DFT results

r2SCAN run on B1 Ca1 Co2 P1 (I4mm, no. 107) finished: λ at the reflectance dip = 390 nm, reflectivity at the dip = 33 %
r2SCAN run on C1 Sn2 Ti4 (I4/mmm, no. 139) finished: average volume of titanium atoms by Bader partitioning = 11.4 Å3, average volume of tin atoms by Bader partitioning = 31.5 Å3, average volume of carbon atoms by Bader partitioning = 12.9 Å3